Simulation summary

Formula; Space group; System; Method; Remark; Result
CdRb2F2I2; #139; (001)-plane biaxial strain: -1%; PBEsol+D3(BJ); -; "energy relative to the unstrained structure 1.561 meV/atom; ⟨σ∥⟩ (tension positive) -0.817 GPa"
GaZnNi; #131; -; LDA; -; density of states N(E) averaged over approximately EF ± 0.2 eV 0.373 states/eV per atom
Pb6S2Te3Se; Cm; -; r²SCAN; doubtful; direction-averaged hole mass mh (harmonic mean) 0.151 m0
3R-NbS2; #160; (0001)-plane biaxial strain: +0.5%; optB88-vdW; -; wavenumber of the lowest-lying optical phonon at the Brillouin zone centre (negative if imaginary) 204.2 cm-1
Zn3Mg2Se4Te; #160; -; HLE17; -; direction-averaged hole mass mh (harmonic mean) 0.562 m0
Cd2RuHf3; #123; -; r²SCAN; -; density of states N(E) averaged over approximately EF ± 0.2 eV 0.633 states/eV per atom
Ca2SrS3; #164; -; GGA-PBEsol; -; Debye characteristic temperature from elastic data 407.9 K
In3AsS3; #8; uniaxial strain ∥ [001]: +1.5%; HSE; -; "computed minimum direct band gap 1.174 eV; energy relative to the unstrained structure 0.984 meV/atom; σ_uniaxial (tensile > 0) 0.747 GPa"
In5AlCa; #123; -; MS1; -; computed VBM–CBM gap 0.00 eV
Hg3Cd2STe4; #8; -; Stillinger-Weber (force field); without LO-TO splitting; ω_max(Γ) 328 cm-1
Pb2FeWO6; Fm-3m; -; HSE12; -; largest local spin magnetic moment μ_spin 4.045 μ_B
AlCo2Si; #123; -; r²SCAN; -; net magnetic moment μ 0.31 μB per atom
CuPtMg2; #139; same cell size and shape as Mg2PtPd; HSE; -; computed VBM–CBM gap 0.00 eV
BiFr4AsP4; #42; -; TM; doubtful: it includes the strain energy of another functional's geometry; E_form -0.36 eV per atom
Ag3CuS2; R-3m; -; GGA-PBEsol; -; "direction-averaged hole mass mh (harmonic mean) 0.432 m0; elastic tensor component C11 71.58 GPa; elastic tensor component C12 72.00 GPa; elastic tensor component C13 47.00 GPa; elastic tensor component C33 51.67 GPa"
GaAlSb2O8; #3; (001)-plane biaxial strain: +0.5%; HSE; -; computed VBM–CBM gap 3.65 eV